Computed values

Within DFT-r2SCAN, NiIr₂Pt (Pmm2) is found to have a volume of 14 Å³ per atom.
Within DFT-r2SCAN, KAcZn₂H₈ (P3̄) is found to have an energy spacing of the two uppermost valence bands of 0.00 eV.
Within DFT-r2SCAN, Cu₆AlSi (Pmm2) is found to have an interband contribution to ε2 at 0.5 eV of 94, an interband contribution to ε2 at 0.75 eV of 50, an interband contribution to ε2 at 1 eV of 21, an interband contribution to ε2 at 1.25 eV of 11, an interband contribution to ε2 at 1.5 eV of 7.9 and an interband contribution to ε2 at 2 eV of 4.5.
CaCuSbSe3 (P21/m) was studied in DFT-HSE06, where its calculated smallest direct gap equals 1.45 eV, its calculated band gap including spin-orbit coupling equals 1.30 eV and its calculated lowest direct bandgap including spin-orbit interaction equals 1.33 eV.
Fr₃(NH₃)₄F₃ (I4̄3d) was studied in DFT-r2SCAN, where its mean net atomic charge of Fr from Bader analysis equals 0.91 e, its mean net atomic charge of N from Bader analysis equals -1.27 e, its mean net atomic charge of H from Bader analysis equals 0.41 e and its mean net atomic charge of F from Bader analysis equals -0.87 e.
K₂Hf(BO₃)₂ (R3̄m) was studied in r²SCAN + spin-orbit coupling, where its valence-band spin splitting Δv equals 0.00 meV, its valence-band spin-splitting strength αv equals 0.00 eV Å, its conduction band spin-splitting energy equals 0.00 meV and its coefficient α of the linear-in-k spin splitting in the conduction band equals 0.00 eV Å.
Within DFT-r2SCAN, Pt₂Cu₃Ga (Pmm2) is found to have a volume of 13 Å³ per atom.
Mg₂Pd₆BP (P1̄) was studied in DFT-r2SCAN, where its interband contribution to ε2 at 0.5 eV equals 41, its interband contribution to ε2 at 0.75 eV equals 32, its interband contribution to ε2 at 1 eV equals 27, its interband contribution to ε2 at 1.25 eV equals 22, its interband contribution to ε2 at 1.5 eV equals 19 and its interband contribution to ε2 at 2 eV equals 17.